Calculated properties

unsupported 2-cation-layer Hf<sub>0.5</sub>Zr<sub>0.5</sub>O<sub>2</sub> (111) slab cleaved from the monoclinic P21/c phase, Hf planes alternating with Zr planes, no capping or adsorbates by r²SCAN+rVV10 (remark: not checked against measurements) → cation-plane spacing d(1–2), numbered from the outermost plane, mean of top and bottom 2.789 Å
amorphous Si<sub>42</sub>C<sub>10</sub>O<sub>64</sub> cell representing H-free SiOC with 9 at.% C, reaction Si-O + HF → Si-F + H-O of one molecule with one Si-O bond, on average for 3 bonds taken as representative by r²SCAN on r²SCAN+rVV10 geometries (remark: the same calculation in r2SCAN+rVV10 missed its lab check on reaction energies; the glass is a bond-switching model; at some sites the attacked bond doesn't fully break) → energy change on reaction, starting from the free gas and the gas-free glass (negative when favoured) 0.41 eV